Simulation summary

With r2SCAN, we obtain for N_O with an additional F near the a-SiO2/a-InGaZnO4 interface, model 2 (1.5 Å into the amorphous InGaZnO4 from interface 1) (remark: one site in one model; the glass itself may hold the carrier; includes a wider rearrangement of the stack; the same calculation in HSE06 missed its lab check) a trap energy ET − EV for the +2/0 transition, with respect to the a-InGaZnO4 valence band of 0.82 eV.